DFT results

Calculations on the F impurity in a Σ5(001) twist boundary of FCC Cu (substituted for Cu, areal solute concentration 1.56 atoms/nm²) with LAK + Landauer transport (remark: the same calculation in r2SCAN missed its lab check on pure metals' clean boundaries; may not be converged) yield an added area-specific resistance vs. the undoped boundary of 0.095 fΩ m², an AR of 0.251 fΩ m², a mean reflection coefficient for electrons of 21.7 % and a specific Landauer conductance (per unit area) of 0.8642 ×10¹⁵ S/m².

Calculations on intermediate 2 of the Si(OSiH3)F2-OSiH3 + OH⁻ reaction in water (Si–O scission, cluster model of SiO2) (6 further explicit waters, etchant at 1 mol/L, associative path; at this point: adduct) with B3LYP-D4/C-PCM yield a Si–O(leaving group) distance of 1.747 Å.

Calculations on a lone W adatom on the Pd-alloyed Ta(110) surface, with Pd in 25% of top-layer sites with PBEsol (remark: not checked against measurements; the added element's arrangement is assumed) yield an activation energy for adatom hopping along the easiest direction of 1.337 eV and an energy barrier for the exchange mechanism with a surface atom of 0.993 eV.

Calculations on the formation of BH2* and H* from BH3* on the Mo(110) slab with Cp preadsorbed at a surface density of 2.3 nm⁻² (in-plane cell area 1.75 nm²) with harmonic transition-state theory on r2SCAN+rVV10//rev-vdW-DF2 (remark: the same calculation in rev-vdW-DF2 missed its lab check on clean surfaces' barriers; the barrier may be too high, as the path starts above the reactants' lowest state; any barrier to entering the layer is left out) yield a log10 γ (reaction probability per gas-phase collision with the surface, no blocking by the layer, 300 °C) of 0.0.

With optB86b-vdW, we obtain for a single HfSe2 sheet placed on a single polar sheet of CuBiP2Se6 (HfSe2 on the polar layer's Cu-bearing face, √3×√3 on 1×1 cells twisted by 30°, polar layer strained to fit with its dipole pointing at the interface) (remark: not checked against measurements; sensitive to the choice of valence shells) an interlayer binding energy E_b of 21.98 meV/Å² and a vertical distance between the nearest atomic planes of adjacent layers of 3.110 Å.

Calculations on the Ba_Hf–Ta_Hf center in baddeleyite-type hafnia (charge 0, spin 1/2, about C1 symmetry, nucleus: Hf with 7 O at 2.00 to 2.77 Å, 2.77 Å from the atom with the most spin) with r2SCAN on HSE06 geometries (remark: this charge is never the stable one) yield a local spin population from Voronoi analysis of -0.009 electrons.

With HSE06, we obtain for the Al_Sn–Nb_Sn center in rutile tin dioxide (charge +1, spin 1/2, about Cs symmetry, nucleus: Sn with 6 O at 2.01 to 2.22 Å, 2.22 Å from the atom with the most spin) (remark: the isotropic part lacks core polarization) a principal ¹¹⁹Sn hyperfine coupling constant of smallest magnitude of 85.7 MHz, a ¹¹⁹Sn HFC tensor principal value (second largest in magnitude) of 88.4 MHz and a tin-119 hyperfine tensor eigenvalue with the largest absolute value of 101 MHz.

Calculations on C_i in monoclinic zirconium dioxide in P21/c, monoclinic (spin magnetic moments of 0 and 1 μB in charge states +4 and +3, respectively, metastable in charge state +3) with HSE06 (remark: one charge is never the lowest (negative U); such values missed their lab check) yield a reorganisation energy λ for q = +4, starting at the q = +3 equilibrium geometry of 2.09 eV, a Huang–Rhys S of the final charge state +4 after a vertical transition at the geometry of charge state +3 of 39, an effective phonon energy at charge +4, +4/+3 configuration coordinate of 51 meV, a reorganisation energy λ for q = +3, starting at the q = +4 equilibrium geometry of 1.47 eV, a Huang–Rhys S of the final charge state +3 after a vertical transition at the geometry of charge state +4 of 26 and an effective phonon energy at charge +3, +4/+3 configuration coordinate of 52 meV.